First-principles data

With PBEsol, we obtain for the (110) face of tetragonal CdZr (P4/nmm) (film thickness 6.5 Å) a density of states within about 0.2 eV of the Fermi level of 1.366 states/eV per atom.
Calculations on the (010) face of orthorhombic PtHfSi2 (Pmn21) (film thickness 11.4 Å) with LDA (remark: doubtful) yield a density of states within about 0.2 eV of the Fermi level of 0.341 states/eV per atom.
Calculations on a (001) slab of AuMg2Ba (~13 Å thick, indexed on the ordered crystal's axes, outermost Mg replaced by In) with SG4 yield a density of states within about 0.2 eV of the Fermi level of 0.710 states/eV per atom.
Calculations on B1 indium monoselenide with HSE06 yield a density of states within about 0.2 eV of the Fermi level of 0.455 states/eV per atom and a mean Fermi velocity of 9.016 10⁵ m/s.
Calculations on the (100) surface of Ta2WB2 (P4/mbm) (15.2 Å film) with r2SCAN+SOC yield a density of states within about 0.2 eV of the Fermi level of 0.345 states/eV per atom.
Calculations on the (001) face of orthorhombic Ga2CuBa (Cmcm) (film thickness 3.5 Å) with r2SCAN yield a density of states within about 0.2 eV of the Fermi level of 0.899 states/eV per atom.
With r2SCAN, we obtain for the (010) surface of Sr3RuC4 (C2/m) (9.4 Å film) a density of states within about 0.2 eV of the Fermi level of 0.657 states/eV per atom.
With LDA, we obtain for a (001) slab of NiWSi (~10 Å thick, indexed on the ordered crystal's axes, outermost W replaced by Mo) a density of states within about 0.2 eV of the Fermi level of 0.629 states/eV per atom.